compound; space group; case; method; remark; result
Sc2O2S; No. 164; -1.5% uniaxial deformation along [0001]; PBEsol; -; "strain-induced change in total energy 1.921 meV atom⁻¹; stress along the uniaxial loading direction (positive for tension) -2.921 GPa"
Ti3HfC3N; Amm2; -; GFN1-xTB (tight binding); -; V/N 10.2 A^3/atom
TiIrCdAl; No. 216; -; SCAN; -; V/N 15.4 A^3/atom
Mo; No. 229; +3% uniaxial deformation along [001]; HSE06; -; "near-Fermi-level density of states (DOS, window half-width ≈ 0.2 eV) 0.452 states/eV per atom; mean Fermi velocity ⟨vF⟩ 9.491 10⁵ m/s"
SbAuNiSn; No. 156; -; r2SCAN; -; ρ(300 K) 12.9 μΩ·cm
CdHgS2; P3m1; 2 + 2 superlattice; PET-OMAD-S+D3(BJ) (machine-learned potential); -; "Tr(κL)/3 at room temperature 1.144 W m-1 K-1; lattice thermal conductivity perpendicular to the c axis at room temperature 1.368 W m-1 K-1; c-axis phonon thermal conductivity κph at room temperature 0.696 W m-1 K-1; isotopically pure lattice thermal conductivity κ_pure at room temperature, averaged over x, y and z 1.158 W m-1 K-1"
Cs2MoF5; No. 123; (001)-plane biaxial strain: -1.5%; r2SCAN+SOC; not the ground state; "largest local magnetic moment (spin contribution) 2.558 μB; maximum on-site orbital magnetic moment (absolute value) 0.059 μB"
Zr4AgGa; No. 97; -0.8% uniaxial deformation along [100]; PBEsol; -; theoretical band-gap energy 0.00 eV